amorphous-phase InGaZnO₄, In atom (bonded to 5 O; to 6 O without the defect; 2.47 Å from the defect) at an O vacancy holding one H (charge -1; as H on metal; the missing O was bonded to 1 In, 2 Ga and 1 Zn; nearest metals Zn at 1.9 Å, Ga at 1.9 Å, In at 2.5 Å, Ga at 2.9 Å and Ga at 3.1 Å)
functional: r2SCAN meta-GGA
remark: such values missed their lab check, which had only other elements; a learned potential made the glass; it may ionize in a larger cell; metals trap two of the electrons, and in HSE06 such forms are almost never as stable as charge +1; includes a lasting rearrangement of the glass
C_Q (e²qQ/h) of ¹¹⁵In: 387 MHz
EFG asymmetry parameter η: 0.30

clean germanium (100) surface with p(2×2) dimer buckling, gain peak (mostly the antisymmetric N-C stretch of CH3 bonded to N; the higher in wavenumber of 2 such) in the infrared difference spectrum (after less before, reacting groups only, field normal to the surface, 20 cm-1 line width) of the step Hf(NMe2)4 → Hf(NMe2)3* + NMe2*, 1.3 nm² cell
functional: r2SCAN+rVV10
remark: not checked against measurements; the product may have lower forms
ΔIIR gained per cell (equal-height single line): 15 km/mol